HoPd3S4 (Pm-3n, no. 223) | r2SCAN | mean net atomic charge of Ho from Bader analysis 2.02 e | mean net atomic charge of Pd from Bader analysis 0.30 e | mean net atomic charge of S from Bader analysis -0.73 e
K2Ni3Se4 (Fddd, no. 70) | r2SCAN + spin-orbit coupling | energy separation of the spin-split valence bands 0.00 meV | valence-band spin-splitting coefficient α 0.00 eV Å | spin-orbit-induced spin splitting in the conduction band 0.00 meV | spin-splitting coefficient αCB 0.00 eV Å
CrMn2GaC (P4/mmm, no. 123) | r2SCAN | dNN(Cr–C) 1.94 Å | dNN(Mn–C) 1.98 Å | dNN(Mn–Ga) 2.77 Å
La3Mg2Ga (Cmmm) | r2SCAN | C11 82.3 GPa | C12 8.1 GPa | C13 30.6 GPa | C22 67.8 GPa | C23 35.3 GPa | C33 56.4 GPa
ordered CaHf0.5Zr0.5As2 (P2/m, no. 10) | HSE06 | calculated VBM–CBM gap 0.00 eV
Pd3Ge (Pm-3m, no. 221) | r2SCAN | Pd-4d N(EF) per eV per Pd atom 0.31 | Ge-4s N(EF) per eV per Ge atom 0.003 | Ge-4p N(EF) per eV per Ge atom 0.036
NiGeTeO6 (P-31c) | r2SCAN+U | ⟨V_Bader⟩(Ni) 9.4 Å^3 | ⟨V_Bader⟩(Ge) 6.0 Å^3 | ⟨V_Bader⟩(Te) 8.4 Å^3 | ⟨V_Bader⟩(O) 11.9 Å^3
YIr2GaB (Cmcm, no. 63) | r2SCAN | volume-specific absorption cross-section σ_abs/V of a small sphere in H₂O (400–700 nm) 17 μm²/μm³ | volume-specific absorption cross-section σ_abs/V of a small sphere in H₂O (700–1350 nm) 6.8 μm²/μm³
HfVRhAl (F-43m, no. 216) | r2SCAN | dNN(Hf–Rh) 2.74 Å | dNN(Hf–V) 2.74 Å | dNN(V–Al) 2.74 Å
Cs3KAu6S5 (P31m, no. 157) | r2SCAN+rVV10 | density of states effective mass for electrons 1.2 m0 | Nc at 300 K 3.4e+19 cm⁻³ | CB1–CB2 separation 0.48 eV | hole effective mass mp* 2.9 m0 | mh* (DOS) 4.6 m0 | effective density of states in the valence band at 300 K 2.5e+20 cm⁻³
AuTaS2 (P6_3/mmc, no. 194) | r2SCAN | modulus of the sulfur nuclear quadrupole coupling e²Qq/h 10.0 MHz | maximum sulfur nuclear quadrupole resonance (NQR) frequency 5.00 MHz
Pb4AlSb3O13 (R3m, no. 160) | r2SCAN | density of states effective mass for electrons 0.29 m0 | Nc at 300 K 3.8e+18 cm⁻³ | CB1–CB2 separation 1.35 eV | hole effective mass mp* 2.7 m0 | mh* (DOS) 10 m0 | effective density of states in the valence band at 300 K 8e+20 cm⁻³